Computed values

At the DFT-LDA level, monoclinic La4NAsSb2 in #10 shows a V/N of 28 Å³ per atom. At the r2SCAN+rVV10 level, tetragonal FeRh2In in #123 (-1.5% uniaxial strain along [100]) shows a V/N of 15 Å³ per atom.